First-principles data

Crystal & Space group & Case & Method & Result \\
\hline
(100) Hf2N6YZr3 surface & C2/m & d_slab = 13.7 Å & HISS & computed energy band gap 0.00 eV \\
(110) PtRhW surface & I4mm & d_slab = 3.9 Å & r²SCAN & electron work function 4.94 eV \\